Computed values

amorphous InGaZnO$_4$, O atom (bonded to 1 In, 1 Ga and 1 Zn; to 1 In, 1 Ga and 2 Zn without the defect; 2.49 Å from the defect) at an O vacancy (charge 0; the missing O was bonded to 2 Ga and 1 Zn; nearest metals In at 2.1 Å, Zn at 2.1 Å, Ga at 2.2 Å, Ga at 2.9 Å and In at 3.2 Å) by DFT-r2SCAN (remark: such values missed their lab check; a learned potential made the glass) => C_Q(¹⁷O) 4.08 MHz, quadrupolar asymmetry parameter η$_Q$ 0.67
α-quartz silica (P3$_2$21), Cr dopant on a Si site (Cr$_\text{Si}$), q = -2, S = 2, approximate C2 symmetry by DFT-HSE06 => total chromium spin population 3.68 electrons, total oxygen spin population 0.30 electrons, total silicon spin population 0.02 electrons